Calculated properties

With r2SCAN, we obtain for Co3Ga2Ge2(101) surface in Immm, No. 71 a surface formation energy of 1.22 J m-2.
With r2SCAN, we obtain for the (001) surface of L10 CrPt in P4/mmm a surface formation energy of 2.45 J m-2.